Calculated properties

- rock-salt RbCl (Fm-3m): LAK calculated electronic band gap 5.49 eV; vs experiment: band gap 8.2 eV (NaCl type)
- BiSb<sub>3</sub>Te<sub>6</sub> (No. 8): PBE+D3(BJ) length of lattice vector a 15.33 angstrom, cell length b 4.263 angstrom, lattice parameter c 9.604 angstrom
- AsSSbTe<sub>2</sub> (No. 160), 2D form, 2 monolayers: PBE+D3 (remark: doubtful) ionization potential 4.59 eV
- defect chalcopyrite cadmium selenogallate, Tl-for-Cd substitution, 1/5 substitution: TPSS largest local magnetic moment (spin contribution) 0.179 Bohr magnetons
- MgSnN<sub>2</sub> (magnesium tin nitride) (No. 160), (11-20) surface, slab thickness = 3.4 Å: DFT (PBEsol) mean nearest-neighbour distance 1.950 angstrom, film thickness measured between the outermost atomic centers 1.837 angstrom, minimum interatomic distance 1.933 angstrom
- SSeSn, 2D form: DFT (PBE) hole eff. mass (directional harmonic avg.) 0.368 m₀, mean 2D Young's modulus 59.63 N/m
- Fe<sub>3</sub>Ga, (111) thin film, ≈8 Å thick, Fe → Pt substitution at the outermost Fe sites: RPBE WF 4.66 eV
- IrO<sub>8</sub>Ru<sub>2</sub>V (No. 6): PET-OMat-S (machine-learned potential) average volume per atom 10.7 Å³ per atom
- Li<sub>3</sub>NbS<sub>4</sub> (No. 215), Cu-for-Li substitution, 1/12 substitution: DFT (PBEsol) energy of substitution 1.38 eV
- AlGa<sub>4</sub>N<sub>6</sub>Y (No. 8), neutral Al self-interstitial, 36-atom supercell, referenced to the pure elements: DFT (PBE) E<sub>f</sub> 6.09 eV
- spinel ZnIn2O4 (Fd-3m): DFT (r2SCAN) average volume per atom 12.7 Å³ per atom
- monoclinic ordered GeS₀.₂Se₀.₂Te₀.₆ (Cm): SevenNet-l3i5 (machine-learned potential) lowest ω<sub>opt</sub>(Γ) (< 0 if imaginary) 37.01 1/cm
- AlCoCu (No. 216), (110) surface, slab thickness = 7.9 Å: DFT (r2SCAN) (remark: doubtful: the cells may differ in a second way, such as a distortion that only some of them made, so their differences needn't come from the stated change) net magnetic moment μ 0.48 Bohr magnetons per atom
- hexagonal rhenium diboride, neutral vacant B site, Re-rich limit, 54-atom supercell: SevenNet-0 (machine-learned potential) E<sub>f</sub> 0.63 eV
- Ge<sub>11</sub>Sn<sub>5</sub> (No. 25), neutral vacant Ge site (site 4 of 7), Sn-rich limit, 32-atom supercell: DFT (r2SCAN) (remark: doubtful: it includes the strain energy of another functional's geometry) E<sub>f</sub> 1.89 eV
- delta′-dititanium nitride, (100) surface, slab thickness = 6.2 Å: PET-MAD-S 1.6 (machine-learned potential) specific surface energy 2.17 J/m²